crystal & symmetry & system & theory & result \\
\hline
D1a WNi$_{4}$ & - & uniaxial strain ∥ [110]: -2.4% & HSE06 & near-Fermi-level density of states (DOS, window half-width ≈ 0.2 eV) 0.532 states/eV per atom; strain-induced change in total energy 4.960 meV per atom; uniaxial stress (tension positive) -5.731 GPa \\
zirconium ditelluride & R$\bar{3}$m, no. 166 & - & rVV10 & near-Fermi-level density of states (DOS, window half-width ≈ 0.2 eV) 0.311 states/eV per atom \\
Ti$_{2}$MoAlN$_{2}$ & Imm2, no. 44 & at p = 4 GPa & r²SCAN & near-Fermi-level density of states (DOS, window half-width ≈ 0.2 eV) 0.632 states/eV per atom \\
YCuAg & C2/m & - & HSEsol & near-Fermi-level density of states (DOS, window half-width ≈ 0.2 eV) 0.398 states/eV per atom \\
TiNiSb & P4/nmm, no. 129 & - & PBEsol & near-Fermi-level density of states (DOS, window half-width ≈ 0.2 eV) 0.669 states/eV per atom; modulus of rigidity (Hill average) 44.87 GPa; Hill-averaged Young's modulus 121.4 GPa; elastic stiffness constant C$_{11}$ 187.0 GPa; elastic stiffness constant C$_{12}$ 88.23 GPa; elastic stiffness constant C$_{13}$ 117.2 GPa \\
Ti$_{2}$VSi$_{2}$ & P4/mbm, no. 127 & uniaxial strain ∥ [110]: -1% & PBEsol & near-Fermi-level density of states (DOS, window half-width ≈ 0.2 eV) 0.535 states/eV per atom; strain-induced change in total energy 1.225 meV per atom; uniaxial stress (tension positive) -2.846 GPa \\
TaRuIrAl & Pmmm & - & LDA & near-Fermi-level density of states (DOS, window half-width ≈ 0.2 eV) 0.477 states/eV per atom; Fermi velocity averaged over the Fermi surface 4.963 10⁵ m/s \\
HfTiSi & P$\bar{6}$2m, no. 189 & - & BLYP & near-Fermi-level density of states (DOS, window half-width ≈ 0.2 eV) 0.657 states/eV per atom \\
Ti$_{4}$TaPd$_{3}$ & P4/mmm, no. 123 & - & r²SCAN & near-Fermi-level density of states (DOS, window half-width ≈ 0.2 eV) 1.073 states/eV per atom \\
Sc$_{3}$PtZn$_{2}$ & P$\bar{3}$m1, no. 164 & - & PBEsol & near-Fermi-level density of states (DOS, window half-width ≈ 0.2 eV) 0.685 states/eV per atom; modulus of rigidity (Hill average) 44.12 GPa; Hill-averaged Young's modulus 116.1 GPa; elastic stiffness constant C$_{11}$ 182.8 GPa; elastic stiffness constant C$_{12}$ 77.49 GPa; elastic stiffness constant C$_{13}$ 55.32 GPa \\
beta-tin & - & uniaxial strain ∥ [100]: -2.4% & HSE12s & near-Fermi-level density of states (DOS, window half-width ≈ 0.2 eV) 0.402 states/eV per atom; Fermi velocity averaged over the Fermi surface 14.46 10⁵ m/s; uniaxial stress (tension positive) -1.380 GPa \\
Ga$_{2}$AlPSb$_{2}$ & P3m1, no. 156 & ε$_{biax}$ = -1% in the (10$\bar{1}$0) plane & vdW-DF3-opt2 & near-Fermi-level density of states (DOS, window half-width ≈ 0.2 eV) 0.047 states/eV per atom \\
MgScZn$_{2}$ & Fm$\bar{3}$m, no. 225 & - & LDA & near-Fermi-level density of states (DOS, window half-width ≈ 0.2 eV) 0.355 states/eV per atom; Fermi velocity averaged over the Fermi surface 7.034 10⁵ m/s \\
CaAuCuGe$_{2}$ & I$\bar{4}$m2, no. 119 & - & MS-PBEl & near-Fermi-level density of states (DOS, window half-width ≈ 0.2 eV) 0.302 states/eV per atom \\
SrIrCuZn & R3m, no. 160 & uniaxial strain ∥ [1$\bar{1}$00]: -1.5% & PBEsol & near-Fermi-level density of states (DOS, window half-width ≈ 0.2 eV) 0.447 states/eV per atom; Fermi velocity averaged over the Fermi surface 4.767 10⁵ m/s; strain-induced change in total energy 2.046 meV per atom; uniaxial stress (tension positive) -2.155 GPa \\
Ti$_{3}$Te & Cmcm, no. 63 & - & PBEsol & near-Fermi-level density of states (DOS, window half-width ≈ 0.2 eV) 0.944 states/eV per atom; modulus of rigidity (Hill average) 40.74 GPa; Hill-averaged Young's modulus 110.0 GPa; ν$_{H}$ 0.349; longitudinal sound velocity v$_{l}$ (polycrystalline) 5.295 km s⁻¹; aggregate shear-wave velocity V$_{S}$ 2.548 km s⁻¹ \\